Simulation summary

Formula & Symmetry & System & Theory & Remark & Result \\
\hline
interstitial H in amorphous InGaZnO4 of low density (4.75 g/cm³) & - & mean over samples & HSE06 + transition-state theory with r2SCAN prefactors & a learned potential made the glass; the activation energy is too high, to judge by measurements & log₁₀ D_q (cm² s⁻¹), q = +1, at 100 °C -20.5; log₁₀ D_q (cm² s⁻¹), q = +1, at 200 °C -16.6; log₁₀ D_q (cm² s⁻¹), q = +1, at 300 °C -14.0; log₁₀ D_q (cm² s⁻¹), q = +1, at 400 °C -12.1 \\
layered hexagonal (held flat) AlN with Ca on 8.33% of the cation sites and Ti on 8.33% of the cation sites & - & clamped to the wurtzite phase's (0001) plane at +3% biaxial strain, one quasi-random Al40Ca4Ti4N48 cell & DFT-LDA & not checked against measurements & energy relative to the wz film 130.6 meV per formula unit \\
gas-phase conversion of Mo(CH₂CHCH₂)₄ to Mo(CH₂CHCH₂)₃(SiH₃) via silylation by Si₂H₆ with release of SiH₃CH₂CHCH₂ & - & - & ωB97X-D3(BJ) & - & activation entropy ΔS‡ at 298 K and 1 bar for the singlet pathway from isolated reactants -166.5 J/(mol K); ΔZPE‡ (singlet, relative to separated reactants) 11.6 kJ/mol \\
amorphous Ga-Zn mixed oxide with a molar Ga-to-Zn ratio of 2:1 & - & Ga atom (bonded to 4 O; 3.99 Å from the defect) at interstitial H (charge -1; as a hydroxyl; nearest metals Ga at 2.4 Å, Zn at 2.4 Å, Zn at 2.5 Å, Ga at 3.0 Å and Ga at 3.4 Å) & LAK on r2SCAN geometries & such values missed their lab check; a learned potential made the glass; metals trap two of the electrons; includes a lasting rearrangement of the glass; the sign means little, as η is near 1 & C_Q (e²qQ/h) of ⁷¹Ga -8.4 MHz \\
amorphous In-Ga-Zn-O (In:Ga:Zn = 10:1:1) & - & In atom (bonded to 6 O at 2.03 to 2.27 Å), melt-quench model no. 7, without defects & LAK on r2SCAN geometries & such values missed their lab check, which had only other elements; a learned potential made the glass & ¹¹⁵In quadrupolar coupling constant C_Q -100 MHz \\
all-amorphous Al₂O₃-on-InGaZnO₄ stack & - & Ga atom (bonded to 4 O at 1.82 to 1.87 Å; 1.8 Å from the defect's centre; 2.5 Å into the amorphous InGaZnO4 from the interface) at an O vacancy (charge +2; 3.9 Å into the amorphous InGaZnO4 from the interface) in a stack & r2SCAN ΔSCF on HSE06 geometries & atoms' shifts narrowly missed their lab check; one small model of the interface; includes a wider rearrangement of the stack; an unsure alignment & change in the same atom's Ga 2p binding energy on introducing the defect 0.01 eV \\
the reaction Al(CH3)3* → Al(CH3)2* + CH3* on Al-terminated RuAl(100) precovered with 14.9 F per nm² & - & 1.07 nm² cell & r2SCAN+rVV10//rev-vdW-DF2 & the same calculation in rev-vdW-DF2 missed its lab check on clean surfaces' barriers; the surface itself rearranges; it binds differently on the clean surface & ΔE_TS relative to the clean surface (gas-phase reference for both) 0.21 eV \\
rearranged form of amorphous SiO2 with F & - & one impact of a neutral 5 eV F atom, incident along the normal, on a line that passes 0.56 Å from F 1.4 Å below the top and 0.92 Å from Si 2.3 Å below the top, slab at 0 K, depths below the host's highest atom, negative above it & r2SCAN molecular dynamics & one trajectory, not a mean; a learned potential made the glass & projectile nearest-neighbour distance after 88.6 fs 1.68 Å; projectile nearest-neighbour distance after 112.6 fs 1.52 Å; projectile nearest-neighbour distance after 154.5 fs 1.60 Å; projectile nearest-neighbour distance after 196.5 fs 1.67 Å \\
WF₆ adsorption on the pristine WC(0001) slab with W termination & - & molecularly adsorbed at 1.14 per nm² & vdW-DF2 & the same calculation in r2SCAN+rVV10 missed its lab check; at best metastable, as a reacted form is lower in r2SCAN+rVV10 & adsorption energy, defined as E(adsorbate/surface) − E(surface) − E(free adsorbate) -1.26 eV \\
bixbyite In2O3 & Ia-3 & Ir on In's site, charge +1, spin 1/2, on the In site with 6 O at a mean 2.18 Å, about Ci symmetry, nucleus: In with 6 O at 2.11 to 2.29 Å, 3.35 Å from the atom with the most spin, mean of 2 alike & HSE & the isotropic part lacks core polarization & smallest-magnitude principal component of the indium-115 hyperfine interaction 143 MHz; principal ¹¹⁵In hyperfine coupling constant of intermediate magnitude 145 MHz; largest-magnitude principal component of the indium-115 hyperfine interaction 166 MHz \\
Ni at the Σ17 (530)[001] STGB in bcc Mo & - & one solute per 0.87 nm² of boundary area & r²SCAN & this method missed its lab check & energy change on moving the solute from a substitutional site in bulk Mo to the most stable segregation site -1.28 eV \\
precursor complex in the gas-phase ligand metathesis of AlHCl₂ with BH₃ giving AlH₂Cl and BH₂Cl & - & total electron spin 0 & PW6B95-D3(BJ)//ωB97X-D3(BJ) & not checked against measurements & enthalpy relative to the separated reactants at 298 K -157.8 kJ/mol \\
amorphous In-Ga-Zn-O (In:Ga:Zn = 3:1:1) & - & O atom (neighbours Ga at 1.85 Å (which has 3 O), In at 2.15 Å (5 O), In at 2.32 Å (5 O), In at 2.34 Å (5 O); 2.86 Å from the defect) at an O vacancy holding one H (charge 0; as H on metal; the missing O was bonded to 2 In and 2 Zn; nearest metals Zn at 1.8 Å, In at 2.1 Å, Zn at 2.5 Å, In at 2.5 Å and Zn at 3.7 Å) & HSE06 on r2SCAN geometries & a learned potential made the glass; it may ionize in a larger cell; this form is never the stable one in HSE06 & s-projected atomic spin population (PAW sphere) 0.007 electrons; p spin population ρ_p inside the atom's PAW sphere 0.040 electrons \\
gaseous Si(SiH3)Cl3 & - & name: trichloro(silyl)silane & binary-encounter-Bethe (BEB) theory on G0W0 levels//ωB97X-D3(BJ) & not checked against measurements & total EI cross section (100 eV) 16.4 Å²; total EI cross section (200 eV) 12.4 Å²; total EI cross section (500 eV) 6.97 Å²; total EI cross section (1000 eV) 4.15 Å² \\
polar orthorhombic (space group No. 29) HfO₂ with Sr on 3.12% of cation sites, compensating V_O on 1.56% and uncompensated V_O on 1.56% of O sites & - & zero external stress, single Hf₃₁SrO₆₂ SQS cell, concerted ferroelectric switching via tetragonal geometry & r2SCAN+rVV10 & not checked against measurements; the tetragonal structure is distorted & ferroelectric switching barrier 74.4 meV per formula unit; total energy change on polarization reversal with the dopant configuration frozen 39.3 meV per formula unit; half of the polarisation reversal 2P_s along the c-axis 49.3 μC/cm² \\
reaction Cu(P(CH3)3)(Cp)* → Cu(P(CH3)3)* + (Cp)* on Al/Cu-terminated θ-CuAl2(101) & - & - & rev-vdW-DF2 & this method puts whole depositions too far uphill; a bond is so stretched that an adsorbate may be little more than its pieces & reaction energy with each species adsorbed separately -0.94 eV \\
gaseous RuS3 & - & name: ruthenium trisulfide & binary-encounter-Bethe (BEB) theory on G0W0 levels//ωB97X-D3(BJ) & not checked against measurements & total EI cross section (70 eV) 16.8 Å²; total EI cross section (100 eV) 15.9 Å²; total EI cross section (200 eV) 12.1 Å²; total EI cross section (500 eV) 6.94 Å²; total EI cross section (1000 eV) 4.16 Å² \\
amorphous In-Ga-Zn oxide (In:Ga:Zn = 2:1:3) & - & O atom (bonded to 1 In and 2 Zn at 1.91 to 2.02 Å), defect-free, quenched sample 5 & r2SCAN with semicore states & such values missed their lab check; a learned potential made the glass & C_Q(¹⁷O) 4.79 MHz \\
Ir(C2H4)2Cp adsorbed on Ir(111) precovered with 7.4 O per nm² & - & periodic surface cell of 1.61 square nanometres & rev-vdW-DF2 & this method missed its lab check on clean surfaces & formation energy (against Ir(C2H4)2Cp(g)) -1.43 eV; E_ads − E_ads(clean surface), positive if weaker -0.37 eV \\
a free-standing (101) film of 6 cation layers cut from tetragonal (P42/nmc) ZrO2 & - & indexed on a 3.6 × 3.6 × 5.2 Å cell, bare, doped with 1 Be for Zr and 1 O vacancy per 45 Å² cell, dopants in the middle layers & r2SCAN+rVV10 & not checked against measurements; the doped film is only metastable & ΔE_sol per Be, B4 BeO → m-ZrO₂ 2.735 eV per Be; abs. change in face-to-face E_vac offset (doped vs. undoped) 0.29 eV \\
amorphous AlF₃ (a-AlF₃) & - & ligand transfer F* + BCl3 → Cl* + BFCl2, which hands Cl to a top Al atom (originally bonded to 5 F), in-plane supercell area: 1.39 nm2 & transition-state theory on HSE06-D3(BJ)//r2SCAN+rVV10 & r2SCAN+rVV10 missed its lab check on barriers; one site of one small amorphous model; the barrier may be largely the molecule's release from another site & log10 of the rate per empty site in s⁻¹ for gas-phase reactant at 1 Torr crossing the barrier at 150 °C 1.5; log10 of the rate per empty site in s⁻¹ for gas-phase reactant at 1 Torr crossing the barrier at 250 °C 1.4; log10 of the rate per empty site in s⁻¹ for gas-phase reactant at 1 Torr crossing the barrier at 350 °C 1.4; log10 of the surface reaction rate constant in s⁻¹ at 150 °C, from the adsorbed state 5.2; log10 of the surface reaction rate constant in s⁻¹ at 250 °C, from the adsorbed state 6.5; log10 of the surface reaction rate constant in s⁻¹ at 350 °C, from the adsorbed state 7.4 \\
amorphous In-Ga-Zn oxide (In:Ga:Zn = 5:1:3) & - & In atom (bonded to 5 O; 2.18 Å from the defect) at an O vacancy holding one H (charge -1; as H on metal; the missing O was bonded to 4 In; nearest metals In at 1.7 Å, In at 1.8 Å, In at 2.2 Å, In at 2.4 Å and Zn at 3.2 Å) & r²SCAN & such values missed their lab check, which had only other elements; a learned potential made the glass; it may ionize in a larger cell; metals trap two of the electrons, and in HSE06 such forms are almost never as stable as charge +1 & ¹¹⁵In quadrupolar coupling constant C_Q 193 MHz; quadrupolar asymmetry parameter η_Q 0.07 \\
reaction (Cp)* → cyclo[CCHCHCHCH]* + H* on Si-terminated NiSi2(111) precovered with 15.6 Si per nm² & - & periodic surface cell of 1.15 square nanometres & r2SCAN+rVV10//rev-vdW-DF2 & the same calculation in rev-vdW-DF2 missed its lab check on clean surfaces' barriers; the barrier may be too high, as the path starts above the reactants' lowest state; the surface itself rearranges & ΔE_TS relative to the clean surface (gas-phase reference for both) 0.70 eV \\
inward O diffusion at stepped Rh(211) & - & most weakly bound O adatom at a coverage of 5.6 atoms/nm² (4 per cell), the rest remaining adsorbed, from its most stable surface site to its most stable subsurface site within 2.15 Å of the surface & r2SCAN+rVV10 on rescaled rev-vdW-DF2 geometries & not checked against measurements; the slab may have a lower magnetic state & overall activation barrier E_a (not ZPE-corrected) 2.46 eV \\
In-site-doped InSb (F-43m) with 4.5×10²⁰ Sn atoms per cm³ (3.12% of that sublattice) & - & neutral dopant repeated periodically, cell clamped at the dopant-free r2SCAN+rVV10 lattice, SO coupling ignored & HSE06 on r2SCAN geometries & this method missed its lab check & Burstein–Moss shift ΔE_BM (undoped host, rigid bands, same electron concentration) 1.046 eV; optical effective mass of the undoped host in the rigid-band approximation at the same electron concentration 0.177 m₀; unscreened ħω_p (undoped host, rigid bands, same electron concentration) 1.87 eV \\
gaseous AlH2(hmds) & - & name: (bis(trimethylsilyl)amido)dihydridoaluminium & binary-encounter-Bethe (BEB) theory on Hartree-Fock orbitals with an ωB97M-V threshold & this method missed its lab check & total electron ionization (EI) cross-section maximum 28.6 Å² \\
Nb₂N & P3̄1m, trigonal & tin substitutional on niobium & r²SCAN & - & Bader charge on Sn 0.08 e; Sn site moment, m(Sn) 0 μ_B; relaxation volume 4.4 Å³; closest Sn-N contact 2.34 Å; closest Sn-Nb contact 2.92 Å \\
breaking of the Si-N bond of the SiN_x model cluster Si(NHSiH₃)₂F-NHSiH₃ by the H₃PO₄/H₃O⁺ pair in water & - & associative reaction path, 1 M etchant as a preformed complex, 3 added explicit waters & ωB97M-V/SMD//B3LYP-D4 & this method missed its lab check & G_rel of the reactant complex (RC) at 25 °C, with the infinitely separated reactants set to zero 19.5 kJ/mol; G(TS1) − G(separated reactants) for Si–O formation at 25 °C 28.9 kJ/mol; Gibbs energy of the addition intermediate at 25 °C measured from the isolated reactants -1.6 kJ/mol; Gibbs free energy of TS2 (Si–N bond cleavage) relative to the separated reactants at 25 °C 11.5 kJ/mol \\
4H-SiC & - & magnesium substitutional on silicon neighboring an interstitial oxygen atom, 4H polytype, charge -1, spin 1/2, on the quasi-cubic site of Si, about Cs symmetry, nucleus: Si with 4 C at 1.81 to 1.88 Å, 1.81 Å from the atom with the most spin, mean of 2 alike & HSE & the isotropic part lacks core polarization & isotropic ²⁹Si hyperfine parameter A_iso 32.3 MHz; ²⁹Si anisotropic HFCC A_aniso (A∥ = A_iso + 2A_aniso) 0.84 MHz \\
aqueous cleavage of the Si-O bond of Si(OSiH3)2(O⁻)-OSiH3 (a cluster model of SiO2 in an alkali) by water (helped by H3PO4) & - & with 3 extra explicit water molecules and 1 M etchant, via an associative route & PBE0-D3(BJ)/SMD//B3LYP-D4 & this method missed its lab check & G_rel of the reactant complex (RC) at 25 °C, with the infinitely separated reactants set to zero -50.6 kJ/mol; ΔG for forming the first intermediate, an adduct, from the separate reactants at 25 °C 1.3 kJ/mol; free energy of the hydrogen-transfer transition state TS2 with respect to the isolated reactants at 25 °C 0.5 kJ/mol; G(INT2, adduct) − G(separated reactants) at 25 °C -4.5 kJ/mol; Gibbs energy ΔG at 25 °C of the third intermediate (an adduct) referenced to infinitely separated reactants -1.9 kJ/mol; ΔG_TS4 relative to the sum of the isolated reactants (Si-O scission, T = 25 °C) 5.7 kJ/mol \\
monoclinic ZrO2 & P21/c & Al on Zr's site next to Cl on O's site, in its lowest form at each charge & HSE & the supercell may bias an open shell's anisotropy; unreliable, as a carrier is only weakly bound; not checked against measurements & lowest eigenvalue of the elastic dipole tensor in charge state -1, with the Fermi level at the VBM (positive for lattice expansion) -2.3 eV; middle eigenvalue of the elastic dipole tensor, charge state -1, E_F at the valence band maximum (positive for lattice expansion) 8.2 eV; P_max(q = -1, E_F = E_VBM), largest eigenvalue of the elastic dipole tensor (positive = expansion) 13.8 eV \\
F⁻-assisted aqueous H₂O₂ oxidation of Si-H in the Si(SiH₃)₂(OH)-H model cluster of silicon & - & 3 additional explicit water molecules, 1 M preassociated etchant, stepwise oxidation & r2SCAN-D4/SMD//B3LYP-D4 & this method missed its lab check; the change with temperature is unreliable & per-bond log10 TST rate (rate in s⁻¹) for 1 M preassociated etchant at T = 80 °C 4.3 \\